Simulation summary

Formula & Case & Functional & Remark & Arrhenius activation energy for reaction from the adsorbed state (400 °C) [eV] & Common logarithm of the forward reaction rate coefficient (per second, from the adsorbed state) at 400 °C & log10(k_rev/s⁻¹) at 400 °C & Ea for desorption of the gaseous product (Arrhenius, 400 °C) [eV] & log10 k_des (k_des in s⁻¹) for the gaseous product at 400 °C & Decadic logarithm of the reaction probability per incident molecule at 400 °C \\
\hline
a-SiO2 with an OH site density of 4.1 sites/nm² & reaction O-H* + MoO2Cl2 → O-MoO2Cl* + HCl at a full inhibitor layer of 2,2,6,6-tetramethyl-3,5-heptanedione (enol) (bound by Hthd + OH* → C11H19O2* + H2O; 1.4 per nm²), 1.45 nm² supercell, gas pressure 10 Pa & transition-state theory on optB88-vdW//r²SCAN+rVV10 & not checked against measurements; one patch of a glass that a learned potential made; the reference layer relaxed to a lower form; the slab has a lower form; with estimated vibrations & 0.81 & 7.2 & 10.1 & 0.32 & 13.0 & -5.4 \\